Simulation summary

Mg2CdIn6Ge3P12 (I-42m)
functional: r²SCAN
magnetic moment: 0.00 Bohr magnetons per atom

GaSe (Pnnm, No. 58)
functional: HSE06+D3
magnetic moment: 0.00 Bohr magnetons per atom